Simulation summary

zinc-blende ZnS (F-43m), vacancy-Cl pair (V_S–Cl_S), in its lowest form at each charge / HSE06 (remark: the pair may not be bound; it may have changed its form; not checked against measurements) / (+3/+1) charge transition level above the VBM at +1.5% hydrostatic volume change: 1.402 eV